crystal & case & method & remark & reaction energy before product desorption, relative to the separated reactants [eV] \\
\hline
non-crystalline HfO2 with 6.7 surface OH groups per square nanometer & reaction HfCl4 → HfCl3* + Cl* at a full inhibitor layer of pinacolborane (bound by HBpin + H* → BC6H12O2* + H2; 3.3 per nm²), less one molecule per cell,, in-plane cell area 1.19 nm² & r²SCAN+rVV10 & not checked against measurements; one patch of a glass that a learned potential made & -1.32 \\